Computed values

SrMgZn2In2 (space group P-3m1, trigonal) by WC -> volume 23.0 Å³ per atom
Na2InBO4 (space group I-4, tetragonal) by r2SCAN -> volume 11.8 Å³ per atom